{"compound": "Ir(111)-(2×2) with 0.25 ML of O in fcc sites", "system": "F atom (bonded to Ir of the surface) of reacted hexafluorobutadiene (split into F (on Ir) and C4F5 (on Ir and O)), surface coverage 0.98 nm⁻²", "method": "r²SCAN+rVV10", "remark": "other products may be lower", "bond length F-Ir (to the surface) [Å]": 1.96, "height above the adsorbate-free surface's top heavy atom [Å]": 0.7}